Task: estimate the hybrid DFT (HSE06) result for a Ge-on-Zr substitution (Ge_Zr) in monoclinic ZrO2 (No. 14).
Answer: metastable (0/1-) level relative to the valence band maximum 3.96 eV, metastable (0/1-) level's depth below the conduction band minimum 1.25 eV, metastable (1-/2-) level relative to the valence band maximum 3.46 eV and metastable (1-/2-) level's depth below the conduction band minimum 1.75 eV